PBE run on orthorhombic Ti3Zn (space group Pmm2, #25) finished: N(E) within ~0.2 eV of EF = 1.099 states/eV per atom, average vF = 1.428 10⁵ m/s
r2SCAN run on AgC6 (space group P6/mmm), on the lattice of CuC6 finished: N(E) within ~0.2 eV of EF = 0.251 states/eV per atom
PBEsol run on orthorhombic Fe4Co (space group Fmmm, #69), +4.5% [100]/[010] shear strain finished: N(E) within ~0.2 eV of EF = 0.976 states/eV per atom, spin polarization near EF = 4.23 %, largest local spin magnetic moment μ_spin = 2.380 Bohr magnetons, total energy per atom referenced to zero strain = 7.951 meV/atom, σ_shear = 5.388 GPa
LDA run on tetragonal WMoCuAl5 (space group P4/mmm, #123), +1.5% [110]/[001] shear strain finished: N(E) within ~0.2 eV of EF = 0.119 states/eV per atom
LDA run on Ga4N3P (space group P3m1) finished: N(E) within ~0.2 eV of EF = 0.053 states/eV per atom
PBEsol run on orthorhombic PtAl7 (space group Cmmm, #65), lattice parameters set to NiAl7 values (remark: doubtful: the k-mesh, or the interpolation on it, may be too coarse) finished: N(E) within ~0.2 eV of EF = 0.346 states/eV per atom
PBE run on trigonal In3Te2S (space group P-3m1, #164), +1.5% biaxial strain parallel to (0001) finished: N(E) within ~0.2 eV of EF = 0.466 states/eV per atom, total energy per atom referenced to zero strain = 2.343 meV/atom, avg. in-plane stress (+ = tension) = 0.853 GPa
LDA run on monoclinic TiPdSi2 (space group P2_1/m, #11), +1.2% biaxial strain parallel to (100) finished: N(E) within ~0.2 eV of EF = 0.338 states/eV per atom, total energy per atom referenced to zero strain = 2.374 meV/atom, avg. in-plane stress (+ = tension) = 2.176 GPa